First-principles data

r2SCAN molecular dynamics predicts that the recoil ejection of SiCl from the surface of Si0.5Ge0.5 (100) (2×1) dimer-reconstructed surface, one H per dimer atom, partly Cl-substituted (0.8 Cl/nm² in place of H) (8.045 eV center-of-mass recoil of SiCl along the outward normal, with its Si atom 1.94 Å below the highest atom and 3 Si-Ge bonds to the substrate, cell area 1.22 nm², T = 0 K, one trajectory) has a greatest force pulling the SiCl back of 4.18 eV/Å, a rise of the SiCl at the greatest force of 1.00 Å, an angle of its flight from the normal (as the SiCl comes clear) of 48 degrees, a kinetic energy of its lateral motion (as the SiCl comes clear) of 0.41 eV, a kinetic energy of its rotation and vibration (as the SiCl comes clear) of 0.02 eV and a kinetic energy of the slab (as the SiCl comes clear) of 0.64 eV.